vdW-DF2 predicts that CuLaAg2 in F-43m, cubic (remark: doubtful: it includes the strain energy of another functional's geometry) has a formation energy from the elements of -0.16 eV atom⁻¹.
DFT-LDA gives GaAlAsSb in P3m1 (remark: doubtful: it includes the strain energy of another functional's geometry) a formation energy from the elements of -0.22 eV atom⁻¹.
HSE06 hybrid DFT gives Hf4Zr2TiCrN4 in Imm2 a formation energy from the elements of -1.12 eV atom⁻¹.
SevenNet-0 (machine-learned potential) gives CoFeCrSi in F-43m, cubic a formation energy from the elements of -0.31 eV atom⁻¹.
DFT (PBEsol) predicts that Al2BaSe4 in I422, tetragonal has a formation energy from the elements of -1.28 eV atom⁻¹.
SevenNet-0 (machine-learned potential) predicts that ZrBaSb2O8 in P-3m1, trigonal has a formation energy from the elements of -2.05 eV atom⁻¹.
r²SCAN+SOC predicts that Ga2AgAsTe2 in I-4m2, tetragonal has a formation energy from the elements of -0.34 eV atom⁻¹.
DFT-LDA predicts that V2ZrN in P4/nmm, tetragonal (remark: doubtful: it includes the strain energy of another functional's geometry) has a formation energy from the elements of -1.05 eV atom⁻¹.